Simulation summary

BBr$_3$Eu$_3$N$_2$ (R-3m, rhombohedral) by r²SCAN+U, with Eu²⁺ and U = 5 eV -> lowest empty 4f level in r2SCAN+U 9.6 eV, position of the highest occupied 4f level (r2SCAN+U) -0.7 eV
EuNaO$_4$P (Ama2, orthorhombic) by r²SCAN+U, with Eu²⁺ and U = 5 eV -> lowest empty 4f level in r2SCAN+U 12.6 eV, position of the highest occupied 4f level (r2SCAN+U) 2.2 eV
EuSiF6 (P42/mcm) by r²SCAN+U, with Eu²⁺ and U = 5 eV -> lowest empty 4f level in r2SCAN+U 15.0 eV, position of the highest occupied 4f level (r2SCAN+U) 4.0 eV
B$_2$EuF$_2$O$_3$ (Pnma, orthorhombic) by r²SCAN+U, with Eu²⁺ and U = 5 eV -> lowest empty 4f level in r2SCAN+U 13.4 eV, position of the highest occupied 4f level (r2SCAN+U) 2.4 eV